DFT results

Crystal	Case	Method	Remark	Result
gas-phase silylation Rh(acac)(cod) + Si2H6 → Rh(SiH3)(cod) + SiH3OC(CH3)(CHC(CH3)(O))	acac: acetylacetonate, cod: 1,5-cyclooctadiene	ωB97M-V//ωB97X-D3(BJ)	not checked against measurements; a far lower saddle may exist	H(TS) − ΣH(isolated starting reactants) at 298 K for step 1 of 2 on the singlet path 42.3 kJ mol⁻¹
formation of WH(BH₂O)Cl₄ from WOCl₄ and BH₃ via gas-phase addition	-	PW6B95-D3(BJ)//ωB97X-D3(BJ)	not checked against measurements	H(TS) − ΣH(isolated starting reactants) at 298 K for step 1 of 2 on the singlet path -3.0 kJ mol⁻¹
gas-phase silylation Rh(cod)Cp + SiH4 → Rh(SiH3)(cod) + CpH	cod: 1,5-cyclooctadiene	PBE0-D3(BJ)//ωB97X-D3(BJ)	not checked against measurements; one step's saddle wasn't found in DFT	H(TS) − ΣH(isolated starting reactants) at 298 K for step 2 of 2 on the singlet path 123.8 kJ mol⁻¹
the gas-phase ligand exchange Rh(CH2CHCH2)(CO)2 + AlH3 → RhH(CO)2 + AlH2(CH2CHCH2)	-	CCSD(T)//ωB97X-D3(BJ)	not checked against measurements; its basis overbinds saddles with such heavy atoms, so the barrier is probably too low	H(TS) − ΣH(isolated starting reactants) at 298 K for step 1 of 2 on the singlet path -71.4 kJ mol⁻¹
gas-phase ligand exchange Cu(Me-amd) + Al(CH3)3 → Cu(CH3) + Al(Me-amd)(CH3)2	Me-amd: N,N'-dimethylacetamidinate	PW6B95-D3(BJ)//ωB97X-D3(BJ)	not checked against measurements	H(TS) − ΣH(isolated starting reactants) at 298 K for step 2 of 2 on the singlet path -205.5 kJ mol⁻¹
gas-phase ligand-exchange reaction IrF₆ + Zn(C₂H₅)₂ → Ir(C₂H₅)F₅ + Zn(C₂H₅)F	-	r2SCAN-D4//ωB97X-D3(BJ)	not checked against measurements; one step's saddle wasn't found in DFT; strong spin-orbit coupling is left out	transition-state enthalpy at 298 K (relative to the separated reactants, quartet path, step 2 of 2) -89.2 kJ/mol
the gas-phase ligand exchange Al(C2H5)3 + AlH3 → AlH(C2H5)2 + AlH2(C2H5)	-	PBE0-D3(BJ)//ωB97X-D3(BJ)	not checked against measurements	H(TS) − ΣH(isolated starting reactants) at 298 K for step 2 of 2 on the singlet path -73.7 kJ mol⁻¹
gas-phase oxidative-addition pathway from RhH(CO)₃ + H₂ to RhH₃(CO)₃	-	r2SCAN-D4//ωB97X-D3(BJ)	the same calculation in ωB97M-V missed its lab check on activation energies; a lower saddle may exist	H(TS) − ΣH(isolated starting reactants) at 298 K for step 1 of 2 on the singlet path -6.1 kJ mol⁻¹
gas-phase ligand-exchange reaction SiF₄ + Al(CH₃)₂Cl → SiClF₃ + Al(CH₃)₂F	-	r2SCAN-D4//ωB97X-D3(BJ)	not checked against measurements	H(TS) − ΣH(isolated starting reactants) at 298 K for step 1 of 2 on the singlet path 13.2 kJ mol⁻¹
gas-phase insertion reaction of GeH₂ with GeH₄ giving GeH₃GeH₃	-	ωB97M-V//ωB97X-D3(BJ)	this method missed its lab check on activation energies; part of the path wasn't followed, so the barrier may be higher	ΔH‡(298 K) from separated reactants on the singlet surface -23.2 kJ mol⁻¹
gas-phase reaction Si(OCH3)3(CH2CH2CH3) + cyclo[OSiH2OSiH2OSiH2] → Si(OCH3)2(CH2CH2CH3)(OSiH2OSiH2OSiH2OCH3)	second reactant: a molecular model of a siloxane ring of three Si; surface modeled: silica	ωB97M-V//ωB97X-D3(BJ)	not checked against measurements; a lower saddle may exist	H(TS) − ΣH(isolated starting reactants) at 298 K for step 1 of 2 on the singlet path 34.9 kJ mol⁻¹
gas-phase reaction Ru(C2H5)Cp(CO)2 + cyclo[CH2SiH2CH2SiH2] → Ru(CH2SiH2CH2SiH2CH2CH3)Cp(CO)2	second reactant: a molecular model of a carbosilane ring of two Si; surface modeled: a low-k organosilicate	PW6B95-D3(BJ)//ωB97X-D3(BJ)	not checked against measurements; part of the path wasn't followed, so the barrier may be higher	H(TS) − ΣH(isolated starting reactants) at 298 K for step 1 of 2 on the singlet path 215.5 kJ mol⁻¹
gas-phase ligand-exchange reaction MoF₆ + AlH(CH₃)₂ → MoHF₅ + Al(CH₃)₂F	-	PW6B95-D3(BJ)//ωB97X-D3(BJ)	not checked against measurements	H(TS) − ΣH(isolated starting reactants) at 298 K for step 2 of 2 on the singlet path -122.6 kJ mol⁻¹
gas-phase protolysis MoH2Cp2 + N2H4 → MoH(NH2NH)Cp2 + H2	-	PW6B95-D3(BJ)//ωB97X-D3(BJ)	the same calculation in ωB97M-V missed its lab check on activation energies; one step's saddle wasn't found in DFT	H(TS) − ΣH(isolated starting reactants) at 298 K for step 1 of 2 on the singlet path 254.3 kJ mol⁻¹
gas-phase ligand exchange Ru(EtCp)2 + Al(CH3)3 → Ru(EtCp)(CH3) + Al(EtCp)(CH3)2	-	r2SCAN-D4//ωB97X-D3(BJ)	not checked against measurements	H(TS) − ΣH(isolated starting reactants) at 298 K for step 1 of 2 on the singlet path 126.9 kJ mol⁻¹
gas-phase oxidative-addition pathway from MoCl₄ + SiH₄ to MoH(SiH₃)Cl₄	-	ωB97M-V//ωB97X-D3(BJ)	this method missed its lab check on activation energies; part of the path wasn't followed, so the barrier may be higher	ΔH‡(298 K) from separated reactants on the singlet surface 135.7 kJ mol⁻¹